Within ωB97M-V//ωB97X-D3(BJ), gaseous Rh(Me-amd)(CO)2 (name: dicarbonyl(N,N'-dimethylacetamidinato)rhodium) is found to have a Rh 4d character of the excess-electron orbital in the relaxed anion of 32 %, a C 2p character of the excess-electron orbital in the relaxed anion of 29 %, an O 2p character of the excess-electron orbital in the relaxed anion of 11 %, a C 2s character of the excess-electron orbital in the relaxed anion of 10 %, a N 2p character of the excess-electron orbital in the relaxed anion of 5 % and a contribution from outside the free atoms' occupied shells to the extra electron's orbital in the optimised anion of 8 %.
Within ωB97M-V//ωB97X-D3(BJ), gaseous RhBr (name: rhodium monobromide) is found to have a Rh 4d character of the excess-electron orbital in the relaxed anion of 50 %, a Rh 5s character of the excess-electron orbital in the relaxed anion of 47 % and a root-mean-square orbital radius r_rms of the excess electron (relaxed anion) of 1.8 Å.